Simulation summary

With LAK with a full core hole on r2SCAN geometries, we obtain for an O atom (neighbours Ga at 1.91 Å (which has 5 O), In at 2.06 Å (5 O), In at 2.15 Å (5 O); 3.54 Å from the defect) at an O vacancy (charge 0; the missing O was bonded to 1 In, 2 Ga and 1 Zn; nearest metals Ga at 1.5 Å, Zn at 1.8 Å, In at 2.3 Å, Ga at 2.8 Å and Zn at 3.1 Å) in amorphous In-Ga-Zn-O (In:Ga:Zn = 1:4:1) (remark: such values missed their lab check; a learned potential made the glass) a shift of the onset of the O K-edge absorption (relative to the same atom without the defect) of -0.38 eV and a shift of the centroid of the O K-edge absorption (relative to the same atom without the defect) of 0.36 eV. With r2SCAN with half a core hole, we obtain for an O atom (neighbours Ga at 1.88 Å (which has 4 O), Ga at 1.95 Å (3 O), Zn at 2.01 Å (5 O), In at 2.32 Å (5 O); 2.52 Å from the defect) at an O vacancy (charge 0; the missing O was bonded to 2 In, 1 Ga and 1 Zn; nearest metals Zn at 1.5 Å, Ga at 1.7 Å, In at 2.2 Å, In at 2.7 Å and In at 3.2 Å) in amorphous In-Ga-Zn-O (In:Ga:Zn = 3:2:1) (remark: such values missed their lab check; a learned potential made the glass) a shift of the onset of the O K-edge absorption (relative to the same atom without the defect) of -0.98 eV and a shift of the centroid of the O K-edge absorption (relative to the same atom without the defect) of -0.42 eV. With r2SCAN with half a core hole, we obtain for an O atom (neighbours Ga at 1.86 Å (which has 5 O), Zn at 1.89 Å (5 O), Zn at 1.90 Å (4 O); 3.94 Å from the defect) at an O vacancy (charge +2; the missing O was bonded to 3 In and 1 Zn; nearest metals Zn at 2.0 Å, In at 2.2 Å, In at 2.6 Å, Zn at 2.8 Å and In at 3.2 Å) in amorphous In-Ga-Zn oxide (In:Ga:Zn = 2:1:2) (remark: such values missed their lab check; a learned potential made the glass) a shift of the onset of the O K-edge absorption (relative to the same atom without the defect) of 0.81 eV and a shift of the centroid of the O K-edge absorption (relative to the same atom without the defect) of 0.56 eV. With r2SCAN with half a core hole, we obtain for an O atom (of a hydroxyl; neighbours Zn at 2.07 Å (which has 4 O), In at 2.16 Å (5 O), In at 2.20 Å (6 O); H at 0.966 Å; 0.97 Å from the defect) at interstitial H (charge +1; as a hydroxyl; nearest metals Zn at 2.5 Å, Zn at 2.6 Å, In at 2.6 Å, In at 2.6 Å and Zn at 2.8 Å) in a-InZnO (In:Zn = 1:2) (remark: such values missed their lab check; a learned potential made the glass) a shift of the onset of the O K-edge absorption (relative to the same atom without the defect) of 1.69 eV and a shift of the centroid of the O K-edge absorption (relative to the same atom without the defect) of 1.40 eV. With r2SCAN with half a core hole, we obtain for an O atom (neighbours Ga at 1.83 Å (which has 4 O), Zn at 1.94 Å (4 O), Zn at 2.01 Å (5 O); 1.5 Å from the defect) at an O vacancy (charge +2; the missing O was bonded to 4 Zn; nearest metals Zn at 1.8 Å, Zn at 2.1 Å, Zn at 2.4 Å, Zn at 2.5 Å and Ga at 3.0 Å) in a-GaZnO (Ga:Zn = 1:1) (remark: such values missed their lab check; a learned potential made the glass) a shift of the onset of the O K-edge absorption (relative to the same atom without the defect) of 0.00 eV and a shift of the centroid of the O K-edge absorption (relative to the same atom without the defect) of 0.26 eV. Calculations on an O atom (of a hydroxyl; neighbours Ga at 1.90 Å (which has 4 O), Ga at 2.06 Å (5 O); H at 0.977 Å; 0.98 Å from the defect) at interstitial H (charge +1; as a hydroxyl; nearest metals Ga at 2.4 Å, Ga at 2.6 Å, Ga at 2.9 Å, Ga at 2.9 Å and In at 3.1 Å) in amorphous In-Ga oxide (In:Ga = 1:5) with LAK with a full core hole on r2SCAN geometries (remark: such values missed their lab check; a learned potential made the glass; includes a lasting rearrangement of the glass) yield a shift of the onset of the O K-edge absorption (relative to the same atom without the defect) of 2.30 eV and a shift of the centroid of the O K-edge absorption (relative to the same atom without the defect) of 1.24 eV. With r2SCAN with a full core hole, we obtain for a hydroxyl's O at interstitial H (charge +1) in a-InZnO (In:Zn = 1:1) (remark: such values missed their lab check; a learned potential made the glass; some sites aren't minima in HSE06; some sites include a lasting rearrangement of the glass) a shift of the onset of the O K-edge absorption (relative to the same atom without the defect, highest of 28 sites) of 2.27 eV, a scatter (1σ) of the shift of the onset of the O K-edge absorption (over 28 sites) of 0.31 eV, a shift of the onset of the O K-edge absorption (relative to the same atom without the defect, mean over the 9 sites where it's bonded to 2 In and 1 Zn) of 1.74 eV, a shift of the onset of the O K-edge absorption (relative to the same atom without the defect, mean over the 8 sites where it's bonded to 3 In) of 1.89 eV, a shift of the onset of the O K-edge absorption (relative to the same atom without the defect, mean over the 6 sites where it's bonded to 1 In and 2 Zn) of 1.94 eV and a shift of the onset of the O K-edge absorption (relative to the same atom without the defect, mean over the 4 sites where it's bonded to 3 Zn) of 1.72 eV. Calculations on an O atom (of a hydroxyl; neighbours Zn at 1.98 Å (which has 5 O), Zn at 2.05 Å (4 O), In at 2.33 Å (6 O); H at 1.002 Å; 1.0 Å from the defect) at interstitial H (charge +1; as a hydroxyl; nearest metals Zn at 2.2 Å, Zn at 2.4 Å, Zn at 2.5 Å, Ga at 2.5 Å and In at 2.7 Å) in amorphous In-Ga-Zn oxide (In:Ga:Zn = 1:1:2) with r2SCAN with half a core hole (remark: such values missed their lab check; a learned potential made the glass) yield a shift of the onset of the O K-edge absorption (relative to the same atom without the defect) of 1.99 eV and a shift of the centroid of the O K-edge absorption (relative to the same atom without the defect) of 1.16 eV. Calculations on the O atom (of those within 4 Å) whose 1s level changes most at an O vacancy (charge +2) in amorphous In-Ga-Zn-O (In:Ga:Zn = 1:1:4) with r2SCAN with a full core hole (remark: such values missed their lab check; a learned potential made the glass; some sites include a lasting rearrangement of the glass) yield a shift of the onset of the O K-edge absorption (relative to the same atom without the defect, mean over the 4 sites where it's bonded to 1 Ga and 3 Zn) of 0.34 eV, a shift of the onset of the O K-edge absorption (relative to the same atom without the defect, mean over the 5 sites where it's bonded to 1 In, 1 Ga and 1 Zn) of -0.35 eV, a shift of the onset of the O K-edge absorption (relative to the same atom without the defect, mean over the 4 sites where it's bonded to 4 Zn) of -0.27 eV, a shift of the centroid of the O K-edge absorption (relative to the same atom without the defect, mean over 24 sites) of -0.12 eV, a shift of the centroid of the O K-edge absorption (relative to the same atom without the defect, lowest of 24 sites) of -0.81 eV and a shift of the centroid of the O K-edge absorption (relative to the same atom without the defect, highest of 24 sites) of 0.20 eV. Calculations on an O atom (neighbours Zn at 1.88 Å (which has 4 O), Zn at 1.91 Å (4 O), Zn at 1.95 Å (5 O); 2.32 Å from the defect) at an O vacancy (charge 0; the missing O was bonded to 2 Ga and 2 Zn; nearest metals Ga at 1.4 Å, Ga at 1.6 Å, Zn at 2.1 Å, Zn at 2.6 Å and Ga at 3.4 Å) in a-GaZnO (Ga:Zn = 2:1) with r2SCAN with half a core hole (remark: such values missed their lab check; a learned potential made the glass) yield a shift of the onset of the O K-edge absorption (relative to the same atom without the defect) of -0.95 eV and a shift of the centroid of the O K-edge absorption (relative to the same atom without the defect) of -0.32 eV. With r2SCAN with half a core hole, we obtain for an O atom (neighbours Ga at 1.75 Å (which has 3 O), Zn at 1.98 Å (5 O), Zn at 2.01 Å (4 O); 3.06 Å from the defect) at an O vacancy (charge +2; the missing O was bonded to 2 Ga and 1 Zn; nearest metals Ga at 2.3 Å, Ga at 2.8 Å, Zn at 3.4 Å and In at 4.0 Å) in amorphous InGaZnO4 of low density (5.24 g/cm³) (remark: such values missed their lab check; a learned potential made the glass) a shift of the onset of the O K-edge absorption (relative to the same atom without the defect) of -1.72 eV and a shift of the centroid of the O K-edge absorption (relative to the same atom without the defect) of -0.56 eV. Calculations on an O atom (neighbours Zn at 1.98 Å (which has 4 O), Zn at 2.05 Å (4 O), Zn at 2.05 Å (4 O), In at 2.22 Å (5 O); 2.46 Å from the defect) at an O vacancy (charge +2; the missing O was bonded to 1 In and 3 Zn; nearest metals Zn at 2.2 Å, In at 2.3 Å, Zn at 2.3 Å, Zn at 2.5 Å and Zn at 3.3 Å) in a-InZnO (In:Zn = 1:5) with LAK with a full core hole on r2SCAN geometries (remark: such values missed their lab check; a learned potential made the glass) yield a shift of the onset of the O K-edge absorption (relative to the same atom without the defect) of -0.23 eV and a shift of the centroid of the O K-edge absorption (relative to the same atom without the defect) of -0.29 eV. With r2SCAN with a full core hole, we obtain for an O atom (of a hydroxyl; neighbours In at 2.22 Å (which has 5 O), In at 2.23 Å (5 O), In at 2.23 Å (6 O); H at 1.019 Å; 1.02 Å from the defect) at interstitial H (charge +1; as a hydroxyl; nearest metals Ga at 2.4 Å, In at 2.6 Å, In at 2.6 Å, In at 2.7 Å and In at 2.9 Å) in amorphous In-Ga oxide (In:Ga = 1:1) (remark: such values missed their lab check; a learned potential made the glass) a shift of the onset of the O K-edge absorption (relative to the same atom without the defect) of 1.89 eV and a shift of the centroid of the O K-edge absorption (relative to the same atom without the defect) of 1.20 eV. Calculations on an O atom (neighbours Ga at 2.02 Å (which has 4 O), In at 2.10 Å (5 O), Ga at 2.20 Å (5 O), In at 2.23 Å (5 O); 2.4 Å from the defect) at an O vacancy (charge 0; the missing O was bonded to 3 In and 1 Ga; nearest metals Ga at 1.8 Å, In at 2.0 Å, In at 2.0 Å, In at 2.8 Å and In at 3.6 Å) in amorphous In-Ga oxide (In:Ga = 1:2) with r2SCAN with a full core hole (remark: such values missed their lab check; a learned potential made the glass) yield a shift of the onset of the O K-edge absorption (relative to the same atom without the defect) of -0.43 eV and a shift of the centroid of the O K-edge absorption (relative to the same atom without the defect) of -0.36 eV. Calculations on an O atom (neighbours Ga at 1.82 Å (which has 4 O), Ga at 1.91 Å (4 O), Ga at 2.06 Å (6 O); 2.67 Å from the defect) at an O vacancy (charge 0; the missing O was bonded to 3 Ga; nearest metals Ga at 1.6 Å, Ga at 1.6 Å, Ga at 2.3 Å, Ga at 3.3 Å and Ga at 3.7 Å) in a-GaZnO (Ga:Zn = 5:1) with r2SCAN with a full core hole (remark: such values missed their lab check; a learned potential made the glass) yield a shift of the onset of the O K-edge absorption (relative to the same atom without the defect) of -0.20 eV and a shift of the centroid of the O K-edge absorption (relative to the same atom without the defect) of -0.04 eV. With r2SCAN with half a core hole, we obtain for an O atom (of a hydroxyl; neighbours In at 2.09 Å (which has 5 O), In at 2.16 Å (6 O); H at 0.986 Å; 0.99 Å from the defect) at interstitial H (charge +1; as a hydroxyl; nearest metals Ga at 2.4 Å, In at 2.5 Å, In at 2.5 Å, Zn at 2.7 Å and Ga at 2.9 Å) in amorphous In-Ga-Zn-O (In:Ga:Zn = 1:3:2) (remark: such values missed their lab check; a learned potential made the glass) a shift of the onset of the O K-edge absorption (relative to the same atom without the defect) of 2.36 eV and a shift of the centroid of the O K-edge absorption (relative to the same atom without the defect) of 1.96 eV.